bare ruthenium(0001), reaction HfCp(NMe2)3 → C11H22HfN3* + H* (by C-H scission; HfCp(NMe2)3 = (cyclopentadienyl)tris(dimethylamido)hafnium) at a full inhibitor layer of methanethiol (bound by MeSH → CH3S* + ½ H2; 6.3 per nm²), 10 Pa gas pressure, 1.57 nm² cell; transition-state theory on r2SCAN+rVV10 (remark: not checked against measurements; a product has no bond to the surface, and might desorb; an unconfirmed saddle; the inhibitors move aside, over an unknown barrier; with estimated vibrations); common logarithm of the rate coefficient for the reverse process (per second) at 250 °C: 10.2